Computed values

| compound | space group | theory | remark | energy of mixing ΔE_mix (reference states: Al5N3As2 and Ga5N3As2, both in space group C2) [meV atom⁻¹] |
|---|---|---|---|---|
| Al2As2Ga3N3 | C2 | WC | doubtful: it includes the strain energy of another functional's geometry | -38.94 |